With PBEsol, we obtain for CaRuO₃ (calcium ruthenium trioxide) (space group R3̄c) a lowest zone-center optical phonon frequency (negative if imaginary) of 64.86 1/cm.

Calculations on a sheet of SiTe (space group Cmc21) (1 layer) with rev-vdW-DF2 yield a cleaving energy of 0.37 J m-2.

Calculations on MgZrAg(1 0 1) surface (space group P4/nmm) (film thickness 12.6 Å) with HSE12 yield a work function φ of 3.33 eV.

With HSE06, we obtain for Mo₃IrPt₂(1 0 0) surface (space group P2/m) (film thickness 4.9 Å) an average DOS within approximately ±0.2 eV of the Fermi level of 0.540 states/eV per atom.

With HISS, we obtain for LaRuIrAsP (space group C222₁) an average DOS within approximately ±0.4 eV of the Fermi level of 0.300 states/eV per atom.

Calculations on Al₂PAs (space group R3m) with r2SCAN yield a cell length a of 3.941 Å and a lattice constant c of 77.24 Å.

With optB86b-vdW, we obtain for the W_Mo defect (next to 2 Mo, 5 Se and 1 Te) in Mo₂Se₃Te (space group Pm) (substituted fraction x = 1/8) (remark: doubtful: it includes the strain energy of another functional's geometry) a ΔE_sub of 0.36 eV.

With r2SCAN, we obtain for the Pb_Bi defect in AgBiF₄ (space group I4₁md) (substituted fraction x = 1/4) a net μ_spin per cell of 1 μB and a largest local magnetic moment (spin contribution) of 0.343 μB.

Calculations on Hf₂VC₃(1 1 0) surface (space group I4/mmm) (film thickness 4.5 Å) with rev-vdW-DF2 (remark: doubtful: it includes the strain energy of another functional's geometry) yield a surface energy γ of 1.91 J m-2.

With HSE06, we obtain for RbZnI₃(0 0 1) surface (space group C2/m) (film thickness 17.5 Å) an ionization potential (IP) of 6.59 eV.

With PBEsol, we obtain for SnGeSi₄N₈ (space group Pm) an electron effective mass m* of 0.44 mₑ.

Calculations on BaPbTi₂O₆ (space group Pmm2) with GW (G0W0@r2SCAN) yield a theoretical band-gap energy of 4.01 eV.

With rMS-RPBEl, we obtain for the Au_Pt defect in Pt (platinum) (space group I4/mmm) (substituted fraction x = 1/32) an average DOS within approximately ±0.4 eV of the Fermi level of 1.049 states/eV per atom.

Calculations on the neutral V_Sr defect in Sr₂AuIn₆ (space group P3̄) (27-atom cell, chemical potentials of the pure elements) with r2SCAN yield a defect formation energy of 2.31 eV.

Calculations on CaLa₂SnN (space group P4/mmm) with HSE06 yield an average DOS within approximately ±0.4 eV of the Fermi level of 0.365 states/eV per atom.

With PBEsol+DMFT, we obtain for the Cu_Mo defect in ZrMo₂O₈ (zirconium(IV) molybdate) (space group P3̄m1) (16.7% Cu substitution) a largest persistent d-electron local moment in the paramagnet of 0.013 μB and a maximum equal-time d-shell moment of 0.640 μB.